First-principles data

Cu diffusion along the coincidence interface of Ru(0001) with Si-terminated 3C-SiC(111), matched at 4:3 surface cells, rotated by 30°, SiC strained by 1.4% and 1.4% | r2SCAN meta-GGA (remark: this method missed its lab check; an idealized interface; metastable, as the host can rebuild around the defect) | copper interstitial or interstitialcy migration barrier in the [2-1-10] direction: 0.53 eV | copper interstitial or interstitialcy migration barrier in the [01-10] direction: 0.53 eV